Simulation summary

At the GGA-PBE level, VNb4Ta3C2N6 [Cm] shows a density of states within about 0.4 eV of the Fermi energy of 0.356 states/eV per atom. At the DFT-LDA level, a neutral Si-site vacancy (next to 1 Ge, 4 Si and 5 W) in W3GeSi5 [Fmm2] (27-atom simulation cell) shows a density of states within about 0.4 eV of the Fermi energy of 0.334 states/eV per atom.